Crystal; Space group; Functional; Remark; Result
FeSnPb; #46; HSE06; -; "density of states within about 0.2 eV of the Fermi level 0.360 states/eV per atom; spin polarisation near the Fermi level -10.03 %; largest spin moment on one atom 3.064 μB"
C4H12P10S8; P-1; r2SCAN+D3(BJ); without LO-TO splitting; highest zone-center phonon frequency 2695 cm-1